{"formula": "one Sn atom filling a single W vacancy 5.1 Å beneath the Si-terminated (112) facet of tetragonal-phase WSi2", "xc": "RPBE on rescaled rev-vdW-DF2 geometries", "remark": "the same calculation in rev-vdW-DF2 missed its lab check on pure metals", "energy to substitute tin for tungsten, with solid α-tin and solid tungsten as reservoirs [eV]": 4.54}
{"formula": "the gas-phase reaction Zr(iPr)(OMe)3 → Zr(OMe)3 + iPr", "xc": "r2SCAN-D4//PBE0-D3(BJ)", "remark": "not checked against measurements", "enthalpy of bond dissociation at 298 K [kJ mol⁻¹]": 232.8}
{"formula": "isolated Mo atom on suspended graphene with a 555-777 reconstructed double vacancy", "xc": "RPBE on r2SCAN+rVV10 geometries", "remark": "not checked against measurements; the saddle is unconfirmed", "out-of-plane migration barrier through the layer from the landing site [eV]": 3.34}
{"formula": "O interstitial in a metal–insulator–metal stack of amorphous HfO2 with Ru(0001) electrodes", "case": "7.5 Å from the electrode's outer plane at interface 1, in the amorphous HfO2, 10.5×10¹³ per cm²", "xc": "r²SCAN", "remark": "one site in one model; includes another atom's leaving its site", "equilibrium defect charge state at the electrode's Fermi level [e]": -2, "electrons donated by the defect to the electrode (Bader)": -0.81, "net Bader charge of the O atom [e]": -1.32, "closest-neighbor bond length of the O atom, to Hf [Å]": 2.01}
{"formula": "amorphous HfO2 with a surface OH density of 6.7 nm⁻²", "case": "surface Hf atom (bonded to 6 O, and to 2 O of the adsorbate; 3.1 Å below the adsorbate-free surface's top heavy atom) beside reacted tBuCOOH (split into C5H9O2 (on Hf) and H (on O)), θ = 0.84 nm⁻²", "xc": "PBEsol ΔSCF on r2SCAN+rVV10 geometries", "remark": "its lab check passed, but had no case like this; one small patch, and a learned potential made the glass; its calibration, in a metal, may not carry over; other products may be lower; less sure for a transition metal in a compound", "Hf 4f7/2 XPS peak position on a binding-energy scale zeroed at the adsorbate-free surface's vacuum level and calibrated with one measured line [eV]": 20.55}
{"formula": "cubic boron arsenide", "case": "Al incorporated on the B sublattice, N_defect = 1E+20 cm-3, zero defect charge", "xc": "r2SCAN + T-matrix and Boltzmann transport", "remark": "this method missed its lab check", "lattice thermal conductivity κ_L at 200 K [W/m-K]": 262, "lattice thermal conductivity κ_L at 400 K [W/m-K]": 160, "lattice thermal conductivity κ_L at 600 K [W/m-K]": 123}
{"formula": "the reaction Ti(NH2)F2* → Ti(NH2)F* + F* on N/Ti-terminated TiN(100)", "xc": "r2SCAN+rVV10//rev-vdW-DF2", "remark": "this method puts whole depositions too far uphill", "reaction energy at infinite separation of the adsorbed species [eV]": 0.63}
{"formula": "gas-phase reaction Al(CH3CH(CH3)O)Cl2 → AlHCl2 + CH3C(CH3)O", "xc": "transition-state theory on ωB97M(2)//PBE0-D3(BJ) with Lindemann falloff", "remark": "the same calculation in ωB97M-V missed its lab check on main-group rates; the saddle lies below the separated products", "lg(k/s⁻¹) at 300 °C in 100 Pa of N2": 1.7}
{"formula": "wurtzite AlN with 25% Sc on the cation sublattice", "case": "(0001)-oriented film at +3% biaxial strain, single Al36Sc12N48 special quasirandom structure", "xc": "r2SCAN+rVV10", "remark": "not checked against measurements", "static dielectric tensor component ε_11 = ε_22 at constant strain (3 ∥ c)": 9.55, "κ_33 (static, fixed strain)": 14.26}
{"formula": "clean (110) surface of NiAl", "case": "C atom (in C5CrO5; bonded to Cr, and to 2 Ni and 2 Al of the surface) of reacted Cr(CO)6 (split into C5CrO5 (on Al and Ni) and CO (on Ni)), θ = 1.08 nm⁻²", "xc": "PBEsol ΔSCF on r2SCAN+rVV10 geometries", "remark": "not checked against measurements; other products may be lower", "C 1s BE shift (adsorbate-free surface WF added, ref. C bound to O and Cr in Cr(CO)6 gas) [eV]": -5.65}
{"formula": "amorphous InGaZnO4", "case": "Zn atom (with a share of the trapped electrons; neighbours O at 1.89, 1.98 and 2.00 Å; nearest metal In at 2.68 Å; 2.27 Å from the defect) at an O vacancy holding one H (charge -1; as H on metal; the missing O was bonded to 1 In, 1 Ga and 2 Zn; nearest metals Ga at 2.0 Å, In at 2.1 Å, Zn at 2.3 Å, Zn at 2.4 Å and In at 3.6 Å)", "xc": "LAK on r2SCAN geometries", "remark": "such values missed their lab check; a learned potential made the glass; it may ionize in a larger cell; metals trap two of the electrons, and in HSE06 such forms are almost never as stable as charge +1", "⁶⁷Zn C_Q [MHz]": -24.8, "asymmetry η_Q of the quadrupole coupling tensor": 0.34}
{"formula": "baddeleyite (zirconia)", "case": "Si incorporated on the Zr sublattice, charge -1, spin 1/2, about C1 symmetry, nucleus: O with 3 Zr at 2.08 to 2.14 Å, 2.83 Å from the atom with the most spin", "xc": "r2SCAN on HSE06 geometries", "remark": "in a test radical the isotropic part was over 25% off the all-electron value", "¹⁷O Fermi contact term [MHz]": -42.1, "¹⁷O dipolar hyperfine coupling T (A∥ = a_iso + 2T) [MHz]": -3.86}
{"formula": "amorphous SiO2 with 4.1 OH per nm²", "case": "tetrakis(dimethylamido)hafnium adsorbed on a full inhibitor layer of acetic acid (bound by AcOH + OH* → C2H3O2* + H2O; 3.4 per nm²), less one molecule per cell,, 1.45 nm² cell", "xc": "transition-state theory on r2SCAN+rVV10", "remark": "not checked against measurements; one patch of a glass that a learned potential made; the slab has a lower form; with estimated vibrations", "log10 of the rate coefficient for molecular desorption in s⁻¹ at 150 °C": 11.6}
{"formula": "HCOOH adsorbed on Ni(111)", "xc": "rev-vdW-DF2", "ΔE_ZPE,ads [eV]": 0.01, "net QTAIM charge on the adsorbate [e]": -0.05, "work-function difference between the surface with and without the adsorbate, one adsorbate per 0.85 nm² [eV]": -0.76, "harmonic ν_max of the adsorbate [cm^-1]": 3001}
{"formula": "the reaction SiFCH3* → SiCH3* + F* on Si-terminated CoSi2(111)", "xc": "harmonic transition-state theory on rev-vdW-DF2", "remark": "this method missed its lab check on barriers", "base-10 logarithm of the forward reaction rate constant in s⁻¹ at 200 °C": 4.3, "base-10 logarithm of the forward reaction rate constant in s⁻¹ at 300 °C": 5.8, "base-10 logarithm of the forward reaction rate constant in s⁻¹ at 400 °C": 6.9, "log10(k_rev/s⁻¹) at 300 °C, per site at unit coverages": 6.9}
{"formula": "otherwise H-covered Si(001)-2×1, with one C atom in the nearest like top site that isn't bonded to the site", "case": "reaction Cl* + H* → HCl(g) (recombinative desorption) at neighbouring atoms of two dimers in one row (Si-Cl and Si-H), 2.36 nm² cell", "xc": "r2SCAN+rVV10", "TS distance between the Cl and H atoms that become bonded [Å]": 1.36, "d(Si–H) at the TS (bond cleaved) [Å]": 2.18, "d(Si–Cl) at the TS (bond cleaved) [Å]": 3.31, "lower bound on ν_imag at the transition state [cm^-1]": 129}